DFT results

With HSE06, we obtain for YCu2Al3 (space group P6/mmm) (+4.5% shear strain between [0001] and [11-20]) a DOS within ~0.2 eV of E_F of 0.227 states/eV per atom, an elastic strain energy of 8.884 meV/atom and a shearing stress of 3.809 GPa.
With HISS, we obtain for YNi₄Ge (space group Cmmm, orthorhombic) a DOS within ~0.2 eV of E_F of 0.402 states/eV per atom.